r²SCAN+rVV10 run on Si(100)-(2×1):H with one H per dimer atom, etch step (*Si)2(*SiH)Si• + BCl3(g) → (*Si)2(*SiH)SiCl + BCl2(g) (the dangling bond taking Cl from BCl3), cell area 1.18 nm² (remark: its k-points omit Γ, so the gap may be too wide) finished: vacuum-aligned lowest unoccupied level of the product slab, free of gaseous products = -3.78 eV